Simulation summary

TmRh2Si2 (I4/mmm) by r²SCAN -> bulk modulus 172 GPa
MgCoSi (P4/nmm) by r²SCAN -> bulk modulus 112 GPa